compound; symmetry; theory; total magnetic moment per atom [μ_B/atom]
Sr2Cu(SeO3)2Cl2; P21/c; r²SCAN; 0.0